Simulation summary

compound, system, functional, remark, result
freestanding anatase (I41/amd) TiO2 (001) slab with 3 cation layers, nothing adsorbed on either face, r²SCAN+rVV10, not checked against measurements; these methods wrongly put other TiO2 phases below rutile, energy relative to the bulk rutile (P42/mnm) phase 796.1 meV per cation; energy of the crystal that it was cut from relative to the bulk rutile (P42/mnm) phase -4.3 meV per cation
"otherwise H-covered Si(001)-2×1, calculated in a cell of four dimers", "reaction Cl* + H* → HCl(g) (recombinative desorption) at neighbouring atoms of two dimers in one row (Si-Cl and Si-H), 1.18 nm² cell", r²SCAN+rVV10, the saddle may be that of another motion, Cl-H distance at the transition state (a bond that the reaction forms) 1.29 Å; Si-H distance at the transition state (a bond that the reaction breaks) 4.30 Å; Si-Cl distance at the transition state (a bond that the reaction breaks) 2.76 Å; lower bound on the transition state's imaginary frequency 92 cm-1